{"compound": "Cu4GaFe3S8", "space_group": "C2", "method": "PBEsol", "remark": "not the ground state; doubtful: it relaxed to a cell whose proportions differ from the given one's by over 8%", "magnetic moment per atom [Bohr magnetons per atom]": 0.65}
{"compound": "VPt2S3Se3", "space_group": "Cm", "system": "sheet, 2 layers", "method": "r2SCAN+D3(BJ)", "magnetic moment per atom [Bohr magnetons per atom]": 0.11}
{"compound": "monoclinic FeMn₇B₈", "space_group": "Cm, monoclinic", "method": "PBEsol", "magnetic moment per atom [Bohr magnetons per atom]": 0.88}
{"compound": "tetragonal NbMnO₄", "space_group": "I-4m2, tetragonal", "method": "PBEsol", "magnetic moment per atom [Bohr magnetons per atom]": 0.65}
{"compound": "monoclinic ReMo₄S₉Te", "space_group": "Cm, monoclinic", "method": "HSEsol", "magnetic moment per atom [Bohr magnetons per atom]": 0.04}
{"compound": "orthorhombic Pd₂Ni₂FeZr", "space_group": "Imm2, orthorhombic", "method": "LDA", "magnetic moment per atom [Bohr magnetons per atom]": 0.60}
{"compound": "orthorhombic FeEuO₃", "space_group": "Pnma, orthorhombic", "method": "r2SCAN", "remark": "not the ground state", "magnetic moment per atom [Bohr magnetons per atom]": 2.08, "expt.": "saturation moment per atom 0.008 μB (orthoferrite, in a saturating field, weak ferromagnetic moment of canted antiferromagnet)"}
{"compound": "Nb2V2CN3", "space_group": "P3m1", "system": "(11-20) surface, 5.8 Å film", "method": "PBEsol", "magnetic moment per atom [Bohr magnetons per atom]": 0.16}
{"compound": "Mg5VO6", "space_group": "C2/m", "system": "(010) surface, 4.5 Å film", "method": "PBEsol", "magnetic moment per atom [Bohr magnetons per atom]": 0.18}
{"compound": "cubic AlCo₂Ru", "space_group": "Fm-3m, cubic", "system": "(1 1 0) slab, d_slab = 4.1 Å", "method": "PBEsol", "magnetic moment per atom [Bohr magnetons per atom]": 0.70}
{"compound": "GdCrO3", "space_group": "Pnma", "method": "r2SCAN", "remark": "not the ground state", "magnetic moment per atom [Bohr magnetons per atom]": 2.00}
{"compound": "cubic Co₂ZrSc", "space_group": "Fm-3m, cubic", "method": "r2SCAN", "remark": "doubtful", "magnetic moment per atom [Bohr magnetons per atom]": 0.30}
{"compound": "orthorhombic Co₅FeZr₆", "space_group": "Cmmm, orthorhombic", "system": "(0 1 0) slab, d_slab = 20.0 Å", "method": "r2SCAN", "magnetic moment per atom [Bohr magnetons per atom]": 0.35}
{"compound": "trigonal VMnTlCl₆", "space_group": "P312, trigonal", "system": "(11-20) slab, d_slab = 12.6 Å", "method": "r2SCAN", "magnetic moment per atom [Bohr magnetons per atom]": 0.78}
{"compound": "AlCu₅", "system": "thin film exposing the (10-10) face, approximately 8 Å in thickness, {11-20}-oriented in the parent hexagonal frame, cobalt in place of the outermost copper", "method": "HSE06", "magnetic moment per atom [Bohr magnetons per atom]": 0.63}
{"compound": "VNb₄C₅", "system": "thin film exposing the (110) face, t_film ≈ 9 Å, surface ∥ parent {321}_cubic, outermost Nb → Cr", "method": "PBEsol", "magnetic moment per atom [Bohr magnetons per atom]": 0.08}